| formula | space group | system | functional | energy of formation [eV/atom] |
|---|---|---|---|---|
| SnPtSe3S | - | 2D sheet | PBE | -0.37 |
| Ga4Sc2AlInO12 | P1, #1 | - | SevenNet-0 (machine-learned potential) | -2.37 |
| Pd2GeSi | Pmc21 | - | PBEsol | -0.55 |
| MgSn2GeO4 | - | 2D sheet | PBEsol | -1.44 |